Q: What does TASK on r²SCAN geometries give for monoclinic β-Ga2O3 (C2/m) with 1.11% of the O atoms replaced by S (6.3×10²⁰ cm⁻³) (neutral dopants in periodic images, 3 Ga neighbours, 1 tetrahedral, cell of undoped host at r2SCAN, no SOC) (remark: not checked against measurements)?
A: The theoretical in-gap impurity band centroid above the valence band edge is 0.38 eV, the theoretical bottom of the impurity band in the band gap, measured from the valence band maximum is 0.25 eV, the theoretical highest energy of the in-gap dopant band relative to the VB edge is 0.52 eV, the filling fraction of the dopant-induced band in the gap is 100 %, the S character of the in-gap impurity band is 31 % and the in-gap IB weight on the NN atoms of S is 6 %.